Calculations on CuPr4Br5 (C2/m) with r2SCAN+rVV10 yield a free-carrier plasma frequency of 1.19 eV, a Fermi velocity vF (rms) of 2.03 ×10⁵ m/s, a product of resistivity and mean free path of 77.0 ×10⁻¹⁶ Ω m², a min. plasma freq. of 0.70 eV, a maximum plasma energy ħω_p of 1.54 eV and a best-axis ρλ of 47.4 ×10⁻¹⁶ Ω m². Calculations on ScKP2Se7 (C2) with r2SCAN+rVV10 yield a volume per atom of 28.5 Å^3/atom.